DFT results

| Crystal | Symmetry | Functional | Result | experimental value |
|---|---|---|---|---|
| Sr6N2Te3 | I4/mmm | r²SCAN and r²SCAN+rVV10 | electronic permittivity 5.79; ionic permittivity 9.29; refractive index 2.41; birefringence 0.075; reflectance below the gap 0.170; electronic polarisability 49.2 Å³ per formula unit | - |
| MgCdS2 | P-4m2 | r²SCAN | electronic permittivity 4.53; ionic permittivity 3.00; refractive index 2.13; birefringence 0.014; reflectance below the gap 0.130; electronic polarisability 12.4 Å³ per formula unit | - |
| BaAl2O4 | P6322 | HSE | electronic permittivity 2.77; refractive index 1.66; birefringence 0.011; reflectance below the gap 0.062; electronic polarisability 9.24 Å³ per formula unit | BaAl2O4 (P63): refractive index = 1.683 (at 589 nm) |
| Cs2PO3F | Pnma | r²SCAN | electronic permittivity 2.39; ionic permittivity 4.18; refractive index 1.55; birefringence 0.028; reflectance below the gap 0.046; electronic polarisability 11.1 Å³ per formula unit | - |